Within r²SCAN+U shifted to the HSE06 gap, F₆NpV (Fm3̄m) is found to have an ideal solar cell efficiency η (thickness L = 0.5 μm, direct absorption) of 11.2 %.

AuLaSn (P6₃mc) was studied in DFT (r2SCAN), where its magnitude of e²qQ/h at the Au site equals 276 MHz and its position of the highest-frequency peak in the gold NQR spectrum equals 138 MHz.

Within r²SCAN+U, gillespite-type CrO₁₀Si₄Sr (300 K) is found to have a phonon frequency below which 50% of the heat is carried of 108 cm^-1.

AsRuSb (Pmn2₁) was studied in HSE06+SOC, where its intrinsic Seebeck coefficient at room temperature equals 258 μV K⁻¹, its intrinsic Seebeck coefficient at 600 K equals 147 μV K⁻¹ and its intrinsic Seebeck coefficient at 900 K equals 93 μV K⁻¹.

Within DFT (r2SCAN), a-Al₀.₆Sc₀.₄O₀.₉₁N₀.₃₉ in contact with ML WSe₂ (remark: a learned potential made the glass; this method failed its lab check) is found to have a density of the dielectric of 3.260 g/cm^3 and an electronic dielectric constant of the gate insulator of 3.901.

Within r²SCAN+rVV10, Ba₂HgNpS₆ (P2₁/c) is found to have a magnitude of e²qQ/h at the Hg site of 356 MHz and a position of the highest-frequency peak in the mercury NQR spectrum of 178 MHz.

Hole carriers in LaNO₄ (Pcca) was studied in HSE06+SOC, where its Seebeck coefficient at room temperature and a carrier concentration of 1e+18 cm⁻³ equals 783 μV K⁻¹, its Seebeck coefficient at room temperature and a carrier concentration of 1e+19 cm⁻³ equals 585 μV K⁻¹, its Seebeck coefficient at room temperature and a carrier concentration of 1e+20 cm⁻³ equals 386 μV K⁻¹ and its Seebeck coefficient at room temperature and a carrier concentration of 1e+21 cm⁻³ equals 188 μV K⁻¹.

Within DFT (r2SCAN), Sc2IrAgGa4 (Amm2) is found to have a principal component of the electric field gradient at the iridium site of 12.0 ×10²¹ V/m², an Ir quadrupolar asymmetry parameter ηQ of 0.09, a magnitude of e²qQ/h at the Ir site of 237 MHz and a position of the highest-frequency peak in the iridium NQR spectrum of 119 MHz.

Hf₃Pt₂Si₃ (Cmcm) was studied in DFT (r2SCAN), where its principal component of the electric field gradient at the platinum site equals 9.99 ×10²¹ V/m² and its Pt quadrupolar asymmetry parameter ηQ equals 0.99.

Within DFT (r2SCAN), amorphous Co₅₇Ni₃₂Zr₁₁ (remark: a learned potential made the glass; the density missed its lab check) is found to have a mean coordination by solid-angle shells of 12.350 and a mean bond length by solid-angle shells of 2.568 Å.

Within r²SCAN+rVV10, HgSO₄·3H₂O (Cc) is found to have a principal component of the electric field gradient at the mercury site of 20.7 ×10²¹ V/m², a Hg quadrupolar asymmetry parameter ηQ of 0.87, a magnitude of e²qQ/h at the Hg site of 193 MHz and a position of the highest-frequency peak in the mercury NQR spectrum of 108 MHz.

Aea2 Si₂CN₄ (100)/Fd3̄m C (110) was studied in r²SCAN+rVV10, where its interfacial work of separation equals 1.93 J m-2 and its dipole potential step across the interface equals -0.20 eV.

H₆LiMn₃O₂₄Se₈ (R3̄) was studied in r²SCAN+SOC, where its Mn orbital magnetic moment (spin quantization axis along c) equals -0.013 μB and its orbital moment μL of Mn for spins parallel to the a axis equals -0.007 μB.

Within r²SCAN+SOC, Co₂ZnZr₂ (P4/mbm) is found to have an orbital moment μL of Zr with magnetisation parallel to [1 1̄ 0] of -0.008 μB.

Within r²SCAN with HSE06 band edges, In on Zn's site in ZnRhF5 (C2/c) (in the growth that favours it most) (remark: further charges may be stable) is found to have a formation energy with the Fermi level at midgap of 0.11 eV.

Within DFT (r2SCAN), the 197Au Mössbauer spectrum of Au₄Pd₃Sr₂ (Fmmm) is found to have an Au quadrupole splitting of -2.11 mm/s, a principal component of the electric field gradient at the gold site of -19.9 ×10²¹ V/m² and an Au quadrupolar asymmetry parameter ηQ of 0.03.

Within DFT (r2SCAN), SrZn (Cmcm) is found to have a V/N of 31.3 Å³ per atom.

Within r²SCAN+rVV10, Ag2AuTe2 (C2/m) is found to have a principal component of the electric field gradient at the gold site of 20.0 ×10²¹ V/m², an Au quadrupolar asymmetry parameter ηQ of 0.07, a magnitude of e²qQ/h at the Au site of 264 MHz and a position of the highest-frequency peak in the gold NQR spectrum of 132 MHz.

Ag₂AuS₄Sn (I4̄2m) was studied in DFT (r2SCAN), where its principal component of the electric field gradient at the gold site equals 6.99 ×10²¹ V/m², its Au quadrupolar asymmetry parameter ηQ equals 0.00, its magnitude of e²qQ/h at the Au site equals 92.5 MHz and its position of the highest-frequency peak in the gold NQR spectrum equals 46.2 MHz.

Within DFT (r2SCAN), BiO₆SbTi (P312) (300 K) is found to have an a-axis lattice thermal conductivity of a single 100 nm grain of 1.8 W/m·K, a b-axis κph within one 100 nm crystallite of 1.8 W/m·K and a phonon thermal conductivity in the c direction inside one 100 nm grain of 1.7 W/m·K.

the I4₁/amd ZrSiO₄ (100)/I4/mmm Bi₂O₂Se (101) heterointerface was studied in r²SCAN+rVV10 with HSE06 band edges, where its conduction band offset (ZrSiO₄ relative to Bi₂O₂Se) equals 1.27 eV.

Co₉La₂Zr (R3̄m) was studied in r²SCAN+SOC, where its La orbital magnetic moment (spin quantization axis along c) equals -0.014 μB, its Zr orbital magnetic moment (spin quantization axis along c) equals -0.032 μB, its orbital moment μL of La for spins parallel to the a axis equals -0.017 μB and its orbital moment μL of Zr for spins parallel to the a axis equals -0.027 μB.

NiPtZn₂ (I4/mmm) was studied in DFT (r2SCAN), where its principal component of the electric field gradient at the platinum site equals 14.3 ×10²¹ V/m² and its Pt quadrupolar asymmetry parameter ηQ equals 0.00.

Within HSE06+SOC, hole carriers in CdHgSe₂ (P3m1) is found to have a Seebeck coefficient at 900 K and a carrier concentration of 1e+18 cm⁻³ of -134 μV K⁻¹, a Seebeck coefficient at 900 K and a carrier concentration of 1e+19 cm⁻³ of 388 μV K⁻¹, a Seebeck coefficient at 900 K and a carrier concentration of 1e+20 cm⁻³ of 260 μV K⁻¹ and a Seebeck coefficient at 900 K and a carrier concentration of 1e+21 cm⁻³ of 112 μV K⁻¹.

I41md TaAs(001) on Pm-3m Sr3BiN(100) was studied in r²SCAN+rVV10 (remark: this method failed a lab check: work of separation), where its interfacial work of separation equals 0.85 J m-2.

Zr3Hf on amorphous SiO2 was studied in DFT (r2SCAN) (remark: a learned potential made the glass; the effective work function missed its lab check), where its work per unit area to separate the interface without relaxation equals 2.870 J m-2.

Within DFT (r2SCAN), BaAu2(SO4)4 (C2/m) is found to have a one-dimensional rms displacement of Ba atoms at 0 K of 0.040 Å, a one-dimensional rms displacement of Au atoms at 0 K of 0.035 Å, a one-dimensional rms displacement of S atoms at 0 K of 0.047 Å and a one-dimensional rms displacement of O atoms at 0 K of 0.066 Å.

P6₃/mmc Ru₂B₃ (101̄2)/P4₂/mnm TaO₂ (110) was studied in r²SCAN+rVV10 (remark: the work of separation missed its lab check), where its interfacial contact potential equals 0.97 eV.

IrZnZr (Cmcm) was studied in DFT (r2SCAN), where its principal component of the electric field gradient at the iridium site equals 2.34 ×10²¹ V/m² and its Ir quadrupolar asymmetry parameter ηQ equals 0.09.

Within r²SCAN+SOC, PtSe₂ (R3̄m) (remark: The undoped crystal's own electrons and holes change the coefficient by 10 μV/K or more up to 10¹⁹ per cm³ at 600 K and up to 10²⁰ at 900 K, and the second set's often at heavier doping and lower temperature too. Those values, of which some even have their sign reversed, hang on the gap, and on giving electrons and holes the same relaxation time. r2SCAN usually makes a gap too narrow. HSE06 gives these bands a gap of 0.76 eV) is found to have a c-axis Seebeck coefficient αc (undoped, T = 300 K) of -123 μV K⁻¹.

LaMgPt4 (F-43m) was studied in DFT (r2SCAN), where its principal component of the electric field gradient at the platinum site equals -23.8 ×10²¹ V/m² and its Pt quadrupolar asymmetry parameter ηQ equals 0.00.

Within r²SCAN+SOC, Co₂Hf₃Ir (P4/mmm) is found to have an Ir orbital magnetic moment (spin quantization axis along c) of 0.013 μB and an orbital moment μL of Ir for spins parallel to the a axis of 0.024 μB.